DFT results

Y$_{2}$FeB$_{10}$ [Pbam] / r2SCAN / theoretical electronic band gap: 0.00 eV
Y$_{5}$IrSe$_{4}$ [I4/mmm] / HSE06 / theoretical electronic band gap: 0.00 eV
BaSeO$_{3}$ [P2$_{1}$/m] / GW (G0W0@r²SCAN) / theoretical electronic band gap: 6.55 eV
SrCa$_{2}$IrO$_{5}$ [Immm] / HSE06 / theoretical electronic band gap: 0.95 eV
C$_{4}$H$_{11}$Br$_{2}$N [Pnma] / HSE06 / theoretical electronic band gap: 5.51 eV
LaAu(CO$_{3}$)$_{2}$ [C2/c] / HSE06 / theoretical electronic band gap: 5.20 eV
CdCrPuO$_{6}$ [P$\bar{3}$1c] / r²SCAN+U / theoretical electronic band gap: 0.67 eV
Rb$_{2}$KTlF$_{6}$ [C2/m] / HSE06 / theoretical electronic band gap: 5.78 eV
CsRhH$_{4}$ [C2/c] / HSE06 / theoretical electronic band gap: 2.33 eV
MgSiP$_{2}$ [Pna2$_{1}$] / GW (G0W0@r²SCAN) / theoretical electronic band gap: 2.86 eV; vs lab value: MgSiP2 (chalcopyrite, I-42d): band gap = 2.03 eV (298 K, pseudodirect, E perpendicular to c, photoconductivity)
FeIr$_{4}$CuGa$_{2}$ [P4/mmm] / r2SCAN / theoretical electronic band gap: 0.00 eV
TiRb$_{2}$I$_{4}$Cl$_{2}$ [C2/m, no. 12] / HSE06 / theoretical electronic band gap: 1.91 eV
Sc$_{2}$HCl$_{3}$ [C2/m] / HSE06 / theoretical electronic band gap: 0.00 eV
NiS$_{3}$O$_{9}$ [Cc] / HSE06 / theoretical electronic band gap: 3.59 eV
Ni$_{3}$Fe$_{2}$Sb(PO$_{4}$)$_{6}$ [R3] / HSE06 / theoretical electronic band gap: 0.00 eV
CaPt(BO3)2 [R-3] / HSE06 / theoretical electronic band gap: 4.08 eV
Cs$_{3}$Ba$_{2}$NpSe$_{6}$ [C2/m] / HSE06 / theoretical electronic band gap: 1.33 eV
Rb$_{2}$NiWS$_{4}$ [Fddd] / HSE06 / theoretical electronic band gap: 1.58 eV
C14 YbRu$_{2}$ / r2SCAN / theoretical electronic band gap: 0.00 eV
HgTi$_{2}$I$_{6}$ [C2/m] / HSE06 / theoretical electronic band gap: 1.41 eV
SrFe$_{3}$(PO$_{4}$)$_{3}$ [Imma] / HSE06 / theoretical electronic band gap: 1.41 eV
Y$_{4}$PdTeSe$_{2}$ [P2/m] / HSE06 / theoretical electronic band gap: 0.00 eV
C14H14N2O2S [P-1] / HSE06 / theoretical electronic band gap: 3.45 eV
RbThTcN$_{4}$ [P2$_{1}$/m] / HSE06 / theoretical electronic band gap: 3.02 eV
CaAg$_{2}$SiSe$_{4}$ [I222] / r²SCAN+rVV10 / theoretical electronic band gap: 0.34 eV
KFe(SeO4)2 [R-3] / HSE06 / theoretical electronic band gap: 3.94 eV
BaTcO$_{4}$Cl [C2/m] / HSE06 / theoretical electronic band gap: 2.90 eV
Li2AgF6 [P42/mnm] / HSE06 / theoretical electronic band gap: 2.11 eV
AgInF4 [Cmmm] / HSE06 / theoretical electronic band gap: 2.92 eV
Li$_{6}$FeCl$_{8}$ [I4/mmm] / GW (G0W0@HSE06) / theoretical electronic band gap: 5.36 eV
NbPt$_{3}$ [P2$_{1}$/m] / r2SCAN / theoretical electronic band gap: 0.00 eV
Rh$_{5}$ZnGa$_{4}$ [P4/mmm] / r2SCAN / theoretical electronic band gap: 0.00 eV